Computed values

Q: What does DD-r²SCAN give for interstitial Ir in monoclinic HfO2 (P21/c) (net spin 1 μB at charge +4 and 0 μB at charge +3) (remark: an unsure charge correction; the host also self-traps holes; such barriers missed their lab check, and real ones can be far lower)?
A: The classical hole capture barrier at charge +3 from the configuration coordinate diagram is 0.03 eV and the ΔEb for h⁺ capture (Marcus), initial charge state +3 is 0.03 eV.

Q: What does HSE06 give for interstitial oxygen in hexagonal gallium mononitride (μ_tot(q = -1) = 1 μB, μ_tot(q = -2) = 0 μB, q = -1 in a metastable atomic configuration) (remark: one charge is never the lowest (negative U); the carrier changes its orbital on the way; from an extrapolated curve; such barriers missed their lab check, and real ones can be far lower)?
A: The classical hole capture barrier at charge -2 from the configuration coordinate diagram is 0.36 eV.